First-principles data

Crystal & Space group & Functional & Effective density of states in the valence band at room temperature [cm^-3] & Splitting between the top valence band and the next same-spin band [eV] & Energy offset to the valence-band maximum of the other spin channel [eV] \\
\hline
AmS₂O₉ & P1̄ & r²SCAN & 7.8e+20 & 0.06 & 0.02 \\
NaAgPuCl₆ & P3̄1c & r²SCAN+rVV10 & 3.1e+20 & 0.00 & 0.09 \\
AlCrSe₃ & Pnma & r²SCAN & 2.9e+20 & 0.00 & 0.08 \\
KSrFeAmO₆ & F4̄3m & r²SCAN+U & 7.2e+20 & 0.00 & 0.49 \\
Ba₃CrNp₂O₉ & P3̄m1 & r²SCAN & 1.7e+20 & 0.04 & 0.76 \\
K₂CoBr₂F₂ & C2/m & r²SCAN+U & 3.1e+20 & 0.45 & 0.11 \\
KBiVBr₆ & P3̄1c & r²SCAN+U+rVV10 & 2.8e+20 & 0.00 & 1.41 \\
CdNi₂TeO₆ & R3 & r²SCAN+U & 7.2e+20 & 0.00 & 0.16 \\
tetragonal sodium gadolinium tungstate & I4̄ & r²SCAN & 2.8e+20 & 0.00 & 0.03 \\
Sr8Cr3RuO16 & I422 & r²SCAN+U & 6.8e+19 & 0.17 & 0.23 \\
LiAm(CO₃)₂ & C2/c & r²SCAN & 6.8e+20 & 0.00 & 1.64 \\
Rb₂VI₄Br₂ & C2/m & r²SCAN+U+rVV10 & 6e+19 & 0.11 & 0.01 \\
CaFeV(P₂O₇)₂ & P1 & r²SCAN+U & 5.9e+20 & 0.14 & 1.62 \\
MgPtNpO6 & P-31c & r²SCAN & 2.6e+21 & 0.00 & 0.06 \\
TlNiO3 & P21/c & r²SCAN+U & 1.5e+19 & 0.04 & 0.58 \\
K₂MnV₄O₁₂ & P2₁/c & r²SCAN+U & 1.4e+20 & 0.00 & 1.62 \\
MnScInF₆ & P312 & r²SCAN+U & 6.6e+19 & 0.53 & 0.41 \\
Rb₃Li₂UBr₉ & P3̄m1 & r²SCAN+U & 5.6e+19 & 0.07 & 0.16 \\
ZnMn₂GeO₆ & R3 & r²SCAN+U & 1.3e+20 & 0.26 & 1.75 \\
MgNiCrO(PO4)2 & Pnma & r²SCAN+U & 2.3e+20 & 0.00 & 0.40 \\
MnCr3P6Te2O24 & P1 & r²SCAN+U & 9.4e+20 & 0.00 & 0.39 \\
KBaEuWO6 & F-43m & r²SCAN & 1.4e+20 & 0.00 & 0.43 \\
Cs₂U₃Se₈ & C2/m & r²SCAN+rVV10 & 1.2e+20 & 0.46 & 0.76 \\
CrV2O5 & Cc & r²SCAN+U & 5.1e+20 & 0.00 & 2.39 \\
CaMnGe₂O₇ & C2 & r²SCAN+U & 2.7e+20 & 0.16 & 0.04 \\
Na₂Sc₂PaS₆ & C2/m & r²SCAN & 7.2e+20 & 2.30 & 2.22 \\
NaTiVCl₆ & C2/c & r²SCAN+U & 6.1e+20 & 0.00 & 2.25 \\
RbCdRuBr6 & C2 & r²SCAN+rVV10 & 3.6e+20 & 0.01 & 0.33 \\
CsMnPuS₃ & Cmcm & r²SCAN+rVV10 & 5.8e+19 & 0.00 & 0.72 \\
Li₂ScPuS₄ & P2/m & r²SCAN & 4.6e+19 & 0.28 & 1.63 \\
Sr₂FeAmO₆ & Fm3̄m & r²SCAN+U & 1.6e+20 & 0.19 & 0.93 \\
Li₄MnWO₆ & C2 & r²SCAN+U & 6.7e+20 & 0.05 & 2.06 \\